Calculated properties

La5 O1 Si3 (Fmmm)
functional: HSE
density of states within about 0.4 eV of the Fermi level: 0.632 states/eV per atom

Al1 Mg1 Sn2 Sr1 (I-4m2)
functional: r²SCAN
lattice constant a: 4.542 Å
lattice constant c: 13.14 Å

Cs4RuO4 (I4/m), (100) surface, 17.0 Å film
functional: GGA-PBEsol
remark: not the ground state
electron affinity: 1.13 eV

Hg3As2Cl2 (P-1), P substituting for As, 1 in 10
functional: r²SCAN+D3(BJ)
lattice constant a: 4.373 Å
lattice constant b: 5.948 Å
lattice constant c: 8.332 Å
mean distance from the doped site to its 3 nearest neighbours: 2.395 Å
change in volume per atom: -0.670 %

Ca3 Fe1 N3 (Cmcm), (0 0 1) slab, slab thickness = 5.0 Å
functional: PBEsol+SOC
net magnetic moment: 0.42 μB/atom

Nb3 V1 (Fm-3m), (1 1 0) slab, slab thickness = 6.8 Å
functional: HLE17
remark: doubtful: the run may have ended in a false, metastable or unconverged electronic or spin state
work function: 4.71 eV

Al11 Ca1 Rh1 (P-1), neutral carbon interstitial defect, 26-atom supercell, referenced to the pure elements
functional: r²SCAN
formation energy: 0.17 eV

A15 Cr3Pt, tin substituting for platinum, on 1 of 8 sublattice sites
functional: HISS
remark: doubtful: the cells may differ in a second way, such as a distortion that only some of them made, so their differences needn't come from the stated change
density of states within about 0.4 eV of the Fermi level: 0.440 states/eV per atom

Br4 Cs2 I2 Sn1 (I4/mmm)
functional: r²SCAN
volume: 40.1 Å³/atom

Ir2 Pt1 (P-3m1), (0001) slab, slab thickness = 20.0 Å
functional: r²SCAN
mean distance to the nearest neighbour: 2.702 Å
distance between the film's outermost nuclei: 17.80 Å
shortest distance between two atoms: 2.671 Å

Al4 Mo1 (I4/m)
functional: PBEsol+DMFT
largest lasting moment of a d shell in the paramagnet: 0.191 μB
largest instantaneous moment of a d shell: 1.713 μB
mass enhancement of the quasiparticles: 1.096

Cd1 Mg1 Te3 Zn1 (Cm), (0 1 0) slab, slab thickness = 4.5 Å
functional: mBEEF
electron affinity: 3.21 eV

Cu1 Hf1 In1 Ni1 (P-3m1), neutral hafnium on the copper site, 32 atoms per supercell
functional: HSE
density of states within about 0.4 eV of the Fermi level: 0.396 states/eV per atom

HfSi2 (C2/c), Zn substituting for Hf, 1 in 10
functional: GGA-PBEsol
substitution energy: 3.89 eV

NaRuBi2O6 (R3), S substituting for O (3-fold site), 1 in 18
functional: BLYP
remark: doubtful: it includes the strain energy of another functional's geometry
substitution energy: 2.40 eV

Ba1 Ni1 O4 Pd1 (Imma)
functional: r²SCAN
calculated widest gap near the Fermi level: 0.536 eV
calculated gap between filled and empty levels: 0.536 eV

monoclinic double perovskite Sr2InNbO6, (0 1 0) slab, slab thickness = 8.6 Å
functional: HSE
mean distance to the nearest neighbour: 2.050 Å
distance between the film's outermost nuclei: 7.781 Å
shortest distance between two atoms: 1.830 Å

Au2Ag8Zn (C2/m), (110) surface, 7.8 Å film
functional: LDA
remark: doubtful
density of states within about 0.2 eV of the Fermi level: 0.271 states/eV per atom

Ga4 Ge2 In3 (P-62m), (10-10) slab, slab thickness = 18.8 Å
functional: SG4
work function: 3.92 eV

Fe1 Ir1 Ti2 (Fm-3m), ruthenium substituting for iron, on 1 of 8 sublattice sites
functional: r²SCAN
density of states within about 0.4 eV of the Fermi level: 0.498 states/eV per atom
spin polarisation near the Fermi level: 40.57 %
net spin moment of the cell: 6.761 μB
largest spin moment on one atom: 2.008 μB

Hf1 In2 (Cmmm), (0 1 0) slab, slab thickness = 13.5 Å
functional: HSE
calculated band gap: 0.00 eV

Al4 Co7 Ir1 Ta4 (Immm), near configuration
functional: r²SCAN
remark: doubtful
interaction energy of the pair (negative for attraction): 0.024 eV

Ag1 Bi2 Pt1 (P-3m1), (10-10) slab, slab thickness = 11.5 Å
functional: BLYP
remark: doubtful: it includes the strain energy of another functional's geometry
surface energy: 0.27 J/m2

LuPb2 (I4/mmm), (101) surface, 10.9 Å film
functional: HSE
work function: 3.74 eV